Simulation summary

formula & space group & theory & result \\
\hline
AlBe2Zr2 & P4/mbm, No. 127 & r2SCAN meta-GGA & volume per atom 16 Å³ per atom \\
IrNiYGe2 & I-4m2, No. 119 & r2SCAN meta-GGA & modulus of the Ni atomic spin moment with SO coupling 0.46 μ_B; modulus of the Ir atomic spin moment with SO coupling 0.16 μ_B \\
AuPd8Ca3 & R3m, No. 160 & r2SCAN meta-GGA & real part ε1 of the complex permittivity for 633 nm light -6.5; ε″(633 nm) 15 \\
InAgSe2 & P3m1, No. 156 & r2SCAN+rVV10 & electric field gradient Vzz at Ag 8.82 ×10²¹ V/m²; EFG asymmetry parameter η at the Ag site 0.00; electric field gradient Vzz at In -11.3 ×10²¹ V/m²; EFG asymmetry parameter η at the In site 0.00; In NQCC (absolute value) 212 MHz; highest NQR transition frequency for In 35.3 MHz \\
In4Ni2La5 & Pbam, No. 55 & r2SCAN meta-GGA & La 5d PDOS at EF (states/eV/La atom) 0.87; La 4f PDOS at EF (states/eV/La atom) 0.097; Ni 3d PDOS at EF (states/eV/Ni atom) 0.25; In 5s PDOS at EF (states/eV/In atom) 0.028; In 5p PDOS at EF (states/eV/In atom) 0.42 \\
Pd3FeAg3O8 & C2/m, No. 12 & r2SCAN+U & Ag 4d electron count per atom (filled states) 9.7; mean energy of the filled silver 4d states measured from the Fermi level -4.12 eV; Fe 3d electron count per atom (filled states) 5.7; mean energy of the filled iron 3d states measured from the Fermi level -7.21 eV; Pd 4d electron count per atom (filled states) 8.1; mean energy of the filled palladium 4d states measured from the Fermi level -4.41 eV \\
AsF5 & P6_3/mmc, No. 194 & r2SCAN with spin–orbit coupling & magnitude of the valence-band spin splitting 0.00 meV; valence-band spin-splitting constant 0.00 eV Å; conduction-band spin splitting Δc 0.00 meV; spin-splitting parameter α of the conduction band 0.00 eV Å \\
CsCl-type HgMn & Pm-3m, No. 221 & r2SCAN meta-GGA & modulus of the Mn atomic spin moment with SO coupling 4.25 μ_B \\
Cu2MgCa2 & Immm, No. 71 & r2SCAN meta-GGA & bulk elastic modulus 42 GPa \\
S & Cc, No. 9 & r2SCAN+rVV10 & NN S–S separation 1.98 Å \\
Ga8Cu4Yb & I4/mmm, No. 139 & r2SCAN meta-GGA & ωp 5.25 eV; root-mean-square Fermi velocity 7.72 ×10⁵ m/s; product of electrical resistivity ρ and carrier mean free path λ 14.7 ×10⁻¹⁶ Ω m²; smallest principal plasma frequency 5.19 eV; ωp,max 5.38 eV; ρ × λ (best axis) 13.8 ×10⁻¹⁶ Ω m² \\
ScRbP2S6 & Fdd2, No. 43 & r2SCAN+rVV10 & volume per atom 29 Å³ per atom \\
RhSeCl & P3m1 & r2SCAN+rVV10 & Rh 4d electron count per atom (filled states) 7.9; VBM-referenced center of mass of the occupied Rh 4d partial DOS -2.19 eV; Se 4p electron count per atom (filled states) 4.1; VBM-referenced center of mass of the occupied Se 4p partial DOS -3.32 eV; Cl 3p electron count per atom (filled states) 5.4; VBM-referenced center of mass of the occupied Cl 3p partial DOS -3.80 eV \\
C9H16O4 & P-1, No. 2 & r2SCAN+rVV10 & volume per atom 8 Å³ per atom \\
Rh2TaTi & P4/mmm, No. 123 & r2SCAN meta-GGA & real part ε1 of the complex permittivity for 633 nm light 4.1; ε″(633 nm) 24 \\
C7H6N4NiS2 & P21/c & r2SCAN+rVV10 & C46 -0.1 GPa \\
CuPt2Ni2 & Immm, No. 71 & r2SCAN meta-GGA & C44 118 GPa; C55 67.8 GPa; C66 112 GPa \\
La3SiTe2 & Fddd, No. 70 & r2SCAN+rVV10 & worst-axis ρ0λ 35.2 ×10⁻¹⁶ Ω m² \\
Pd2HoSi & Pnma, No. 62 & r2SCAN meta-GGA & unscreened free-electron (Drude) plasma energy 2.50 eV; minimum principal-axis bare plasma energy ħω_p,min 1.99 eV; ħω of the lowest plasmon 15.53 eV; absorptance averaged over the solar spectrum in the opaque limit 46 %; VLT (10 nm film) 24 %; width of the hyperbolic region 0.00 eV \\
PdCuGa4 & I4/mcm & r2SCAN meta-GGA & ΔEf -0.2 eV atom⁻¹ \\
Ba2PbZrO6 & Fm-3m & HSE06 hybrid DFT & theoretical lowest direct bandgap 3.89 eV; theoretical fundamental gap including spin–orbit effects 3.87 eV; theoretical minimum vertical band gap in the presence of SOC 3.92 eV \\
AlZn8Ca3 & R3m, No. 160 & r2SCAN meta-GGA & electric field gradient Vzz at Al -0.57 ×10²¹ V/m²; EFG asymmetry parameter η at the Al site 0.00; Al NQCC (absolute value) 2.03 MHz; highest NQR transition frequency for Al 0.610 MHz \\
K2Hg2SO3Cl4 & P2_1/m, No. 11 & r2SCAN meta-GGA & m*_DOS (electrons) 1.1 m0; conduction-band effective DOS at 300 K 3e+19 cm⁻³; splitting between the lowest and second-lowest conduction bands 0.46 eV; mh 1.5 m0; hole DOS mass mdh 2.8 m0; 300 K effective density of valence-band states NV 1.2e+20 cm⁻³ \\
Ba2Co2Ge2N & P-1 & r2SCAN meta-GGA & shortest Co–N bond length 1.73 Å; shortest Co–Ge bond length 2.34 Å; shortest Ba–N bond length 2.81 Å \\